Simulation summary

| Compound | Space group | Case | Method | Energy of substitution [eV] |
|---|---|---|---|---|
| corundum-type Ti$_2$O$_3$ | R$\bar{3}$c | tin incorporated on the titanium sublattice, 1-in-16 replacement | PET-OMAD-S (machine-learned potential) | 5.09 |